Computed values

crystal	symmetry	system	theory	remark	result
amorphous In-Zn oxide (In:Zn = 2:1)	-	O atom (bonded to 2 In and 2 Zn; 2.51 Å from the defect) at an O vacancy holding one H (charge +1; as H on metal; the missing O was bonded to 3 In and 1 Zn; nearest metals Zn at 1.8 Å, In at 2.1 Å, In at 2.3 Å, In at 2.6 Å and In at 3.4 Å)	LAK on r2SCAN geometries	such values missed their lab check; a learned potential made the glass	quadrupole coupling C_Q of ¹⁷O 3.14 MHz
DB_As + F (As back-bonded to 2 Ga and 1 In) near the Al2O3/In0.5Ga0.5As(110) interface	-	1.0 Å into the In0.5Ga0.5As from interface 2, the lower (110) face of In0.5Ga0.5As against Al2O3	HSE	one site in one model; the site was built around H, so may be tight; a lower structure may be missing; the passivant also bonds to other atoms; not checked against measurements	binding energy (positive if bound) relative to a free F atom (charge 0 before and after) 3.43 eV; binding energy (positive if bound) relative to a free F atom (Fermi level at the VBM of In0.5Ga0.5As) 3.31 eV; binding energy (positive if bound) relative to a free F atom (Fermi level at mid-gap of In0.5Ga0.5As) 3.05 eV
amorphous InGaZnO4	-	O atom (bonded to 1 In, 1 Ga and 3 Zn; 3.32 Å from the defect) at an O vacancy (charge +2; the missing O was bonded to 1 Ga and 3 Zn; nearest metals Zn at 2.1 Å, Zn at 2.6 Å, Zn at 2.7 Å, Ga at 2.9 Å and In at 3.5 Å)	r²SCAN	such values missed their lab check; a learned potential made the glass	quadrupole coupling C_Q of ¹⁷O -3.58 MHz; field-gradient asymmetry η 0.28
SiO2 (amorphous, Si-CH3 coverage 4.1 nm⁻²)	-	C atom (in CH3; bonded to 3 H, and to Si of the surface) of reacted InMe3 (split into C2H6In (on O) and CH3 (on Si)), coverage 0.69 per nm²	PBEsol ΔSCF on r2SCAN+rVV10 geometries	not checked against measurements; one small patch, and a learned potential made the glass; other products may be lower	core-level C 1s binding-energy shift (relative to C bonded to 3 H and In in gaseous InMe3) 0.27 eV
(0001) surface of β-Si3N4 with 6.0 NH2 nm⁻² and 6.0 NH nm⁻²	-	etch step (*N)2(*NH)Si(NH2) + HF(g) → (*N)(*NH)SiF(NH2) + *NH (HF breaking the Si-N back bond (to *N), with a neighbouring group of the surface as the proton's relay), 1.50 nm² cell	RPBE//r2SCAN+rVV10	r2SCAN+rVV10 missed its lab check on barriers	activation barrier (from the adsorbed state) 2.07 eV; transition-state energy (relative to the separated reactants) 1.63 eV
gaseous In(O)Me	-	name: methyloxoindium	B2GP-PLYP-D3(BJ)//ωB97X-D3(BJ)	not checked against measurements; spin-contaminated	anion vertical detachment energy 1.99 eV
the reaction RhCl(CO)2* + H* → Rh(CO)2* + HCl* on Rh(211)	-	-	rev-vdW-DF2	this method missed its lab check; probably too high; no saddle, and the path may rise further; a reactant or product has no intact minimum	energy of the proposed path's top above the separately adsorbed reactants 1.95 eV
β-silicon carbide	-	Sc at the C position, charge +1, Sc relaxed off the site, like an interstitial beside a vacancy	HSE	from a small supercell, whose images affect the defect strongly	on-site force constant of Sc (softest direction) 24.9 eV/Å²; on-site force constant of Sc (intermediate direction) 32.6 eV/Å²; on-site force constant of Sc (stiffest direction) 32.6 eV/Å²
gaseous IrMeCl	-	name: chloro(methyl)iridium	CCSD(T)//ωB97X-D3(BJ)	not checked against measurements; a ground state's spin is unsure; not a one-electron transition, so may not be a spectrum's first strong band	vertical ionization energy 8.79 eV
0.25 ML O(hcp)/Ru(0001)-(2×2)	-	N atom (bonded to 2 C and Si) of intact adsorbed trimethyl(pyrrolidino)silane, coverage 0.99 per nm²	PBEsol ΔSCF on r2SCAN+rVV10 geometries	not checked against measurements	core-level N 1s binding-energy shift (relative to N bonded to 2 C and Si in gaseous SiMe3(NC4H8), after adding the adsorbate-free surface's work function) -0.04 eV
splitting of adsorbed O2 into 2 oxygen adatoms on the (111) surface of iridium precovered with 1.9 ethylcyclopentadienyl ligands per square nanometer	-	1.61 nm² cell	rev-vdW-DF2	this method missed its lab check on clean surfaces' barriers; the clean surface's cell may differ in width	energy of the transition state less that on the clean surface, both relative to the gas -0.13 eV
TiN	Fm-3m	cleavage on the (100) plane, cut between atomic planes 2.12 Å apart, with Ti and N outermost on both sides	PBEsol on rescaled r2SCAN geometries	not checked against measurements	relaxed work of separation (both faces together, in the 1×1 cell) 3.00 J/m²; rigid work of separation (both faces together, unrelaxed) 3.66 J/m²; peak traction (in rigid separation, estimated at r2SCAN's peak opening) 33.4 GPa
amorphous In2O3 containing one interstitial O2 molecule	-	at a site beside a void where it rests at charge 0 as a triplet O2 molecule, with O bonded to no metal, and O bonded to In at 2.54 Å	HSE	a learned potential made the glass; not checked against measurements, and a related check on crystals missed; one site in one model	transition level below conduction band (0/-2) 0.13 eV; transition level below conduction band (0/-1) 0.38 eV; transition level below conduction band (-1/-2) -0.12 eV
pristine W(110)	-	reaction Mo(NMe2)4 → C8H23MoN4* + H* (by C-H scission; Mo(NMe2)4 = tetrakis(dimethylamido)molybdenum) at a full inhibitor layer of butanethiol (bound by BuSH → C4H9* + S* + ½ H2; 2.7 per nm²), 1.48 nm² cell	rev-vdW-DF2//r2SCAN+rVV10	not checked against measurements	transition-state energy (relative to the separated reactants) 0.42 eV; activation barrier (from the adsorbed state) 1.31 eV; shift of the transition-state energy by the inhibitor (inhibited less uninhibited surface, each at its best site) 4.24 eV; reaction energy (from the separated reactants to the adsorbed products) -0.29 eV
C-for-N substitution at the (10-10) 180° domain wall of wurtzite-structure AlN	-	the zigzag inversion boundary IDB*, at -2% biaxial strain across the polar axis, charge -1, one defect per 92 Å² of wall	r2SCAN on r2SCAN+rVV10 geometries	not checked against measurements; uncorrected for its images' field, which can attract the wall	binding energy to the wall (positive if they attract) 0.041 eV; size of its energy difference between the two domains 0.000 eV
bare Mo(110) surface	-	surface Mo atom (bonded to H and 10 Mo, and to Si of the adsorbate; level with the adsorbate-free surface's top heavy atom; one of 2 alike) beside reacted SiH2 (split into SiH (on Mo) and H (on Mo)), coverage 0.89 per nm²	r2SCAN ΔSCF on r2SCAN+rVV10 geometries	its lab check passed, but had no case like this; other products may be lower	core-level Mo 3d5/2 binding energy (from the Fermi level, calibrated to one measured line) 227.73 eV; core-level Mo 3d5/2 binding-energy shift (relative to the substrate's own line) -0.17 eV; initial-state part of the Mo 3d5/2 shift (relative to the substrate's own line) -0.13 eV; final-state (screening) part of the Mo 3d5/2 shift (relative to the substrate's own line) -0.04 eV
bare cubic TaN(100), distorted	-	N atom (in C6H15NSi; bonded to 2 C and Si, and to Ta of the surface) of reacted SiH3(NiPr2) (split into C6H16NSi (on N and Ta) and H (on Ta)), coverage 0.65 per nm²	r2SCAN+rVV10	the thin slab distorts; the surface is metastable, as it has a lower form; other products may be lower	shortest bond length N-C 1.51 Å; longest bond length N-C 1.52 Å; bond length N-Si 1.90 Å; bond length N-Ta (to the surface) 2.36 Å; height above the adsorbate-free surface's top heavy atom 1.9 Å
step Si3H8* + F* → SiH3SiH2SiH2* + HF* on the Ru/Si-terminated (110) facet of RuSi in the CsCl structure	-	-	optB88-vdW//rev-vdW-DF2	not checked against measurements; an adsorbate has partly split	reaction energy (each species adsorbed separately) 1.15 eV
monoclinic hafnia	P21/c	Li at the Hf position, charge -3, no free-carrier scattering, 1e20 defects/cm³, averaged over directions	PBEsol (partly with r2SCAN force constants) + T-matrix and Boltzmann transport	the same calculation in r2SCAN missed its lab check on dopants that give free carriers; the host's anharmonic force constants fit less well than usual; rough, as an atom is too loosely held to be harmonic	lattice thermal conductivity at 300 K (with only the defect's mass change) 12.2 W/(m K)
cubic copper	Fm-3m	freestanding 1.14 nm (110) film, 9 atomic layers, 300 K, current along [001]	RPBE on rescaled r2SCAN geometries	not checked against measurements	ballistic conductance per width (Fermi level shifted by -0.2 eV) 13.2 G₀/nm; ballistic conductance per width (Fermi level shifted by -0.1 eV) 13.3 G₀/nm; ballistic conductance per width (Fermi level shifted by +0.1 eV) 13.6 G₀/nm; ballistic conductance per width (Fermi level shifted by +0.2 eV) 13.8 G₀/nm
amorphous Ga-Zn oxide (Ga:Zn = 1:1)	-	Ga atom (neighbours O at 1.78, 1.84 and 1.88 Å; nearest metal Ga at 2.61 Å; 2.3 Å from the defect) at an O vacancy holding one H (charge 0; as H on metal; the missing O was bonded to 3 Ga; nearest metals Ga at 1.8 Å, Ga at 1.9 Å, Ga at 2.3 Å, Zn at 3.1 Å and Zn at 3.2 Å)	LAK on r2SCAN geometries	a learned potential made the glass; this form is never the stable one in HSE06	net s spin on the atom (in its PAW sphere) 0.035 electrons; net p spin on the atom (in its PAW sphere) 0.069 electrons; net d spin on the atom (in its PAW sphere) 0.021 electrons
clean RuAl(110) surface	-	surface Ru atom (bonded to 6 Al and 4 Ru, and to O and Ru of the adsorbate; 0.1 Å below the adsorbate-free surface's top heavy atom; one of 2 alike) beside reacted RuO4 (split into O2Ru (on Al and Ru) and 2 × O (on Al and Ru)), coverage 1.00 per nm²	r2SCAN+rVV10	other products may be lower	shortest bond length Ru-Al 2.45 Å; longest bond length Ru-Al 2.72 Å; shortest bond length Ru-Ru 2.88 Å; longest bond length Ru-Ru 3.04 Å; bond length Ru-O (to the adsorbate) 2.27 Å; bond length Ru-Ru (to the adsorbate) 2.41 Å
shorted Hf0.5Zr0.5O2 FeCAP (Pca21 phase, (001) orientation) with RuAl(110) on both sides	-	8 cation planes thick, ordered alloy, CsCl-type RuAl strained to fit the film, abrupt single-domain model, polarization counted from cubic fluorite, polarized from bottom to top, with one O moved from the film's outermost layer into the electrode at the top interface, one per 79 Å², neutral cell	PBEsol with a finer k-mesh on r2SCAN+rVV10 geometries	not checked against measurements; an unfinished lab check has two electrodes in the wrong order	energy to move that O into the electrode 2.27 eV
a-In–Ga–Zn–O with cation ratio In:Ga:Zn = 1:1:2	-	O atom (bonded to 1 In, 1 Ga and 1 Zn; to 1 In, 1 Ga and 2 Zn without the defect; 3.62 Å from the defect) at interstitial H (charge -1; as a hydroxyl; nearest metals Ga at 2.3 Å, Zn at 2.4 Å, Zn at 2.5 Å, Zn at 2.5 Å and In at 3.1 Å)	r²SCAN	not checked against measurements; a learned potential made the glass; it may ionize in a larger cell; metals trap two of the electrons, and in HSE06 such forms are almost never as stable as charge +1; without the cell's charged background, about 0.2 eV higher per unit of positive charge; with the core hole its sign may differ	initial-state O 1s binding-energy shift (relative to its element's mean in the defect-free film) -0.61 eV; initial-state O 1s binding-energy shift (relative to the same atom without the defect) -0.04 eV